Compound, System, Method, Remark, Result
m-hafnia, "magnesium on the hafnium site, net spin 2 μB at charge +2 and 1 μB at charge +1", HISS, the same atoms are lower as another defect; the host itself traps this carrier about as well; this method missed its lab check, transition level above valence band (+2/+1) 0.65 eV; transition level below conduction band (+2/+1) 5.93 eV
β-Ga2O3 (space group C2/m) doped with 9.5×10²⁰ cm⁻³ Cl substituting for 1.67% of the O, "periodic array of neutral dopants, site beside 3 Ga (1 of them tetrahedral), at the undoped r2SCAN lattice, no spin-orbit coupling", LAK on r2SCAN geometries, not checked against measurements, shift of the valence band edge on doping (aligned at the host's cores) -0.006 eV; spectral weight kept by the valence band edge 96 %; share of the valence band edge on Cl 1.2 %; shift of the conduction band edge on doping (aligned at the host's cores) 0.006 eV; spectral weight kept by the conduction band edge 99 %; share of the conduction band edge on Cl 0.8 %
"Si nitride Si-N bond cleavage by HF + H3O⁺ (Si(NH2)3-NHSiH3 cluster, water as solvent)", "3 further explicit waters, etchant at 1 mol/L, its parts already together, associative path", ωB97M-V/C-PCM//B3LYP-D4, "this method missed its lab check; the change with temperature is unreliable; probably overstates the barrier, as another protonated group would leave first; another path, with a much lower barrier, may be taken instead; ωB97M-V's Si-N barriers are far below those from measured etch rates", "log10 of the Eyring rate per bond in s⁻¹ (80 °C, 1 mol/L of preassociated etchant) 4.5"
an isolated pair of neutral Sc and As atoms, "lowest electronic state found, classical scattering by the repulsive part of the potential, by centre-of-mass energy", scalar-relativistic CCSD(T), "not checked against measurements; less sure, as one determinant describes the pair poorly", momentum-transfer cross section (at 100 eV) 3.89 Å²; momentum-transfer cross section (at 300 eV) 2.31 Å²; momentum-transfer cross section (at 1000 eV) 1.14 Å²; momentum-transfer cross section (at 3000 eV) 0.568 Å²